Computed values

| formula | symmetry | theory | ⟨dNN⟩ (Si site, 8-fold coordination) [Å] |
|---|---|---|---|
| LaAu3SiAl | P2/m | DFT-PBE | 2.737 |